Simulation summary

Q: What does LAK with a full core hole on r²SCAN geometries give for an O atom (neighbours Ga at 1.85 Å (which has 4 O), In at 2.19 Å (6 O), In at 2.28 Å (6 O), In at 2.36 Å (6 O)) in amorphous 3:1:2 indium-gallium-zinc oxide (quenched sample no. 3, free of defects, convolved with a 1 eV broadening function, energies calibrated on the observed peak of ZnO) (remark: such values missed their lab check; a learned potential made the glass)?
A: The oxygen K-edge XAS onset (0.25 Mb cross-section threshold) is 531.95 eV, the O K-edge XAS intensity-weighted average energy (IWAE, 528–548 eV) is 538.41 eV, the 1st peak energy in O K-XANES (of 3 peaks) is 533.7 eV, the position of the 2nd of 3 oxygen K-edge absorption peaks is 537.1 eV and the O K-edge absorption peak energy (3rd of 3 peaks) is 540.3 eV.

Q: What does r²SCAN with half a core hole give for a hydroxyl's O at interstitial H (charge +1) in melt-quenched amorphous InGaZnO4 (quench rate 270 K/ps) (remark: such values missed their lab check; a learned potential made the glass; some sites include a lasting rearrangement of the glass)?
A: The mean O K-edge absorption onset over the 3 sites bonded to 1 In, 1 Ga and 1 Zn (cross-section threshold 0.25 Mb, 1 eV broadening, calibrated to the measured ZnO peak) is 533.89 eV, the normalized first moment of the O K-edge absorption spectrum over 528–548 eV (1 eV broadening, calibrated to the measured ZnO peak, 16-site average) is 540.15 eV, the normalized first moment of the O K-edge XAS over 528–548 eV (1 eV broadening, energy axis aligned to the experimental ZnO peak, lowest of 16 sites) is 539.76 eV, the O K-edge XANES centroid energy (max. of 16 sites, range 528–548 eV, broadening 1 eV, calibrated to the expt. ZnO peak) is 540.65 eV, the 1σ spread of the O K-edge absorption centroid over 16 sites is 0.26 eV and the E_centroid (O K-edge XAS, 528–548 eV, 1 eV broadening, calibrated to expt. ZnO peak, avg. of the 3 sites bonded to 2 In + 1 Zn) is 539.93 eV.

Q: What does r²SCAN with a full core hole give for an O atom (neighbours Ga at 1.83 Å (which has 4 O), Zn at 1.94 Å (4 O), Ga at 2.07 Å (5 O), In at 2.43 Å (6 O)) in amorphous In-Ga-Zn oxide (In:Ga:Zn = 1:3:2) (defect-free, quenched sample 4, 1 eV broadening, energy scale calibrated to ZnO's measured peak) (remark: such values missed their lab check; a learned potential made the glass)?
A: The oxygen K-edge XAS onset (0.25 Mb cross-section threshold) is 532.56 eV, the O K-edge XAS intensity-weighted average energy (IWAE, 528–548 eV) is 538.59 eV, the 1st peak energy in O K-XANES (of 4 peaks) is 534.7 eV, the position of the 2nd of 4 oxygen K-edge absorption peaks is 536.3 eV, the O K-edge absorption peak energy (3rd of 4 peaks) is 542.7 eV and the O K-edge XAS peak position (4th of 4 peaks) is 545.2 eV.

Task: estimate the LAK with a full core hole on r²SCAN geometries result for an O atom (of a hydroxyl; neighbours Zn at 2.02 Å (which has 4 O), In at 2.21 Å (6 O), Zn at 2.27 Å (5 O); H at 0.990 Å; 0.99 Å from the defect) at interstitial H (charge +1; as a hydroxyl; nearest metals Zn at 2.4 Å, In at 2.5 Å, Zn at 2.6 Å, In at 2.6 Å and In at 2.7 Å) in amorphous In-Zn oxide (In:Zn = 1:1) (1 eV broadening, energy scale calibrated to ZnO's measured peak) (remark: such values missed their lab check; a learned potential made the glass).
Answer: oxygen K-edge XAS onset (0.25 Mb cross-section threshold) 533.30 eV, O K-edge XAS intensity-weighted average energy (IWAE, 528–548 eV) 539.31 eV, 1st peak energy in O K-XANES (of 2 peaks) 538.0 eV and position of the 2nd of 2 oxygen K-edge absorption peaks 540.5 eV